Simulation summary

formula, system, functional, remark, result
amorphous Al2O3 on amorphous In3GaZn2O8, "W on In's site with added H (charge +3; spin moment 1 μB; 7.0 Å into the amorphous In3GaZn2O8 from the interface; nearest its centre are O at 1.0 Å, H at 1.5 Å and W at 1.5 Å) in a stack", PBEsol on HSE06 geometries, atoms' shifts narrowly missed their lab check; one small model of the interface; includes a wider rearrangement of the stack, defect-induced initial-state ΔEB(In 3d) for one atom at a distance of 3.5 Å from the defect center 0.75 eV; defect-induced initial-state ΔEB(O 1s) for one atom at a distance of 3.5 Å from the defect center 1.44 eV; defect-induced initial-state ΔEB(Zn 2p) for one atom at a distance of 3.9 Å from the defect center 0.81 eV; defect-induced initial-state ΔEB(In 3d) for one atom at a distance of 4.0 Å from the defect center 0.92 eV; defect-induced initial-state ΔEB(O 1s) for one atom at a distance of 4.7 Å from the defect center 0.98 eV
a-HfO₂ (6.7 OH/nm²), "surface O atom (bonded to 2 Hf, and to Al of the adsorbate; 1.4 Å below the adsorbate-free surface's top heavy atom) beside the adsorbed product of the step O-AlMe2* + H2O → O-AlMe(OH)* + CH4 (earlier: AlMe3 monomer binds at O-H and loses Me as CH4), surface coverage 0.84 nm⁻²", PBEsol ΔSCF on r2SCAN+rVV10 geometries, "its lab check passed, but had no case like this; one small patch, and a learned potential made the glass; the product may have lower forms", "O 1s core ionization energy (relative to the vacuum level of the surface with no adsorbate, calibrated using one experimental peak) 535.19 eV; O 1s relative binding energy (substrate line set to zero) 0.68 eV"